Computed values

mBEEF predicts that BaScAuTe₃(110) in P2₁/m (thickness t = 11.5 Å) (remark: doubtful: it includes the strain energy of another functional's geometry) has a surface formation energy of 0.30 J/m^2.